Calculated properties

Si-for-Al substitution in the amorphous Al2O3 layer of an Ru(0001)-electrode stack (2.4 Å from the outermost atomic plane of the electrode at interface 1, coordinated by 3 O and 2 Ru, 10.5×10¹³ cm⁻²) was studied in hybrid DFT (HSE06) (remark: one site in one model; run without spin), where its Bader charge transfer from defect to electrode, in electrons gained by the electrode equals -0.20 and its Bader partial charge of Si equals 2.14 e.

Within LAK, V_O in TiN(001)/a-ZrO2/TiN(001) with 5.2 additional O/nm² (2.0 Å from the outermost atomic plane of the electrode at interface 2, coordinated by 1 Ti and 2 Zr, 8.6×10¹³ cm⁻²) (remark: one site in one model; the defect moves or rebonds away from this site; includes another atom's leaving its site) is found to have a Bader charge transfer from defect to electrode, in electrons gained by the electrode of 1.02.

Within DFT-PBEsol, carbon on oxygen's site in a stack of monoclinic HfO2(010) sandwiched between TiN(001) electrodes with 7.5 more oxygen atoms per nm² (1.0 Å from the outermost atomic plane of the electrode at interface 1, coordinated by 1 Hf and 1 Ti, 9.4×10¹³ cm⁻²) (remark: one site in one model; the defect moves or rebonds away from this site) is found to have a Bader charge transfer from defect to electrode, in electrons gained by the electrode of 1.11 and a Bader partial charge of C of 0.26 e.

Within DFT-PBEsol, Ti on Al's site in a stack of amorphous Al2O3 between Mo(110) electrodes (2.6 Å from the electrode's outer plane at interface 1, at a site bonded to 4 O, 8.9×10¹³ per cm²) (remark: one site in one model) is found to have a Bader charge transfer from defect to electrode, in electrons gained by the electrode of 0.24 and a Bader partial charge of Ti of 1.94 e.

Within DFT-PBEsol, the N_O substitutional defect in the TaN(001)/m-HfO2(001)/TaN(001) heterostructure (2.1 Å from the outermost atomic plane of the electrode at interface 1, coordinated by 2 Hf and 1 Ta, 7.5×10¹³ cm⁻²) (remark: one site in one model) is found to have a Bader charge transfer from defect to electrode, in electrons gained by the electrode of 0.36 and a Bader partial charge of N of -1.67 e.

C substituting for O in an orthorhombic Hf0.5Zr0.5O2 stack between TiN(111) electrodes with 5.6 nm⁻² excess O (1.4 Å from the outermost atomic plane of the electrode at interface 2, coordinated by 3 Ti and 1 Zr, 6.3×10¹³ cm⁻²) was studied in DFT (r2SCAN) (remark: one site in one model), where its Bader charge transfer from defect to electrode, in electrons gained by the electrode equals -0.52, its nearest-neighbour distance of the C atom (C–Ti) equals 2.09 Å and its Bader partial charge of C equals -1.91 e.

Within hybrid DFT (HSE06), an O vacancy in a stack of amorphous Al2O3 between W(110) electrodes (1.4 Å from the electrode's outer plane at interface 1, at a site bonded to 1 Al + 3 W, 8.8×10¹³ per cm²) (remark: one site in one model; unstable Bader basins) is found to have a Bader charge transfer from defect to electrode, in electrons gained by the electrode of 0.98.

interstitial F in a stack of amorphous SiO2 sandwiched between Mo(110) electrodes, with an excess of 1.8 O per nm² (d = 1.7 Å from the electrode's outermost plane, interface 1, 8.9×10¹³ cm^-2) was studied in DFT-PBEsol (remark: one site in one model), where its Bader charge transfer from defect to electrode, in electrons gained by the electrode equals -0.65 and its Bader partial charge of F equals -0.69 e.